Formula	Space group	Theory	Remark	Heat of formation [eV/atom]
Zn2EuSiGe	Cmcm	HSE06	doubtful: it includes the strain energy of another functional's geometry	-0.36
RhLaSi2	Cmcm	PET-OMat-S (machine-learned potential)	-	-0.94
RhHfSi	Pnma	r2SCAN+SOC	-	-1.12
AcLi2BS4	I-42m	PBEsol	-	-1.39
ThSe2Cl2	C2/m	rVV10	-	-1.73
RbCl3	P-1	r²SCAN	-	-1.17
AlInScY	F-43m	r²SCAN	-	-0.49
LuLa3BeS7	P6_3	PBEsol	-	-1.93
In2Au2Ni3	R-3m	rMS-RPBEl	doubtful: it includes the strain energy of another functional's geometry	-0.05
PtTa5	C2/m	SG4	doubtful: it includes the strain energy of another functional's geometry	-0.26
Ni2RhSc3SiGe2	Amm2	LAK	doubtful: it includes the strain energy of another functional's geometry	-0.83
PtHf2Ge2	C2/m	SevenNet-0 (machine-learned potential)	-	-0.80